Crystal & Space group & Case & Functional & Remark & Result \\
\hline
one Kr atom on free-standing monolayer h-BN with a 13-atom hole (the three rings about one B) whose 9 rim atoms each carry one H & - & - & HSE06-D3(BJ) on r2SCAN+rVV10 geometries & r2SCAN+rVV10 missed its lab check on the few such cases measured & physisorption energy (negative if bound) -0.183 eV \\
splitting of surface-bound H$_2$O$_2$ into 2 surface-bound OH fragments on the (110) face of molybdenum already carrying 12.5 CO per square nanometer & - & 1.12 nm² cell & harmonic transition-state theory on RPBE//rev-vdW-DF2 & no saddle was found on the path; the reactant is unbound in this method, so this means little & base-10 logarithm of the forward reaction rate constant in s⁻¹ at 200 °C 13.0; base-10 logarithm of the forward reaction rate constant in s⁻¹ at 300 °C 13.1; base-10 logarithm of the forward reaction rate constant in s⁻¹ at 400 °C 13.1 \\
tungsten hemicarbide & P$\bar{3}$1m, trigonal & Be on the W site & r²SCAN & not checked against measurements & solution energy of Be relative to bulk Be and bulk W 0.71 eV \\
YF$_3$(010) surface & - & ligand transfer F* + Sn(acac)2 → acac* + SnF(acac), which hands acac to a top Y atom (originally bonded to 8 F), 1.66 nm² cell & r2SCAN+rVV10 & not checked against measurements & energy of the most stable bound state found, relative to the separated reactants -1.80 eV; reaction energy from the deepest bound state found to the separated products 1.54 eV \\
adsorbate-free GaN(10$\bar{1}$0) & - & ordered monolayer of the thiol C11H25NS (R-SH → RS* + H*, R = 11-aminoundecyl, H* on a surface anion) & optB88-vdW on rev-vdW-DF2 geometries & not checked against measurements; a small difference, which magnifies errors & incremental reaction energy per added molecule (2.43 → 3.04 nm⁻², negative if exothermic) -4.5 eV; incremental reaction energy per added molecule (3.04 → 4.06 nm⁻², negative if exothermic) -4.3 eV \\
Hf-site Ta near the a-HfO$_2$/a-SiO$_2$ interface & - & 0.1 Å into the amorphous HfO2 from interface 2, at a site bonded to 7 O & HSE & one site in one model & net spin magnetic moment in charge state -1 0.00 μB; d(Ta–O), shortest bond of the Ta atom, q = -1 1.912 angstrom; IAO charge of the Ta atom, charge state -1 1.75 e \\
reaction SiH3CH3* → CH3* + SiH3* on Si-terminated MnP-type RhSi(011) (axes b < a < c) precovered with 8.8 Cl per nm² & - & 1.58 nm² cell & harmonic transition-state theory on r2SCAN+rVV10//rev-vdW-DF2 & the same calculation in rev-vdW-DF2 missed its lab check on clean surfaces' barriers; a pose with a barely broken bond is lower; an adsorbed state may be short-lived; the saddle has no imaginary mode on a rigid slab & base-10 logarithm of the forward reaction rate constant in s⁻¹ at 200 °C 2.7; base-10 logarithm of the forward reaction rate constant in s⁻¹ at 300 °C 3.9; base-10 logarithm of the forward reaction rate constant in s⁻¹ at 400 °C 4.8 \\
amorphous GaZnO_x (Ga/Zn = 5/1) & - & Zn atom (bonded to 5 O; 3.69 Å from the defect) at interstitial H (charge -1; as H on metal; nearest metals Zn at 1.6 Å, Ga at 1.7 Å, Ga at 3.0 Å, Ga at 3.1 Å and Ga at 3.6 Å) & LAK on r2SCAN geometries & such values missed their lab check; a learned potential made the glass; usually not the lowest form at this charge & ⁶⁷Zn NMR quadrupolar coupling parameter C_Q 18.4 MHz \\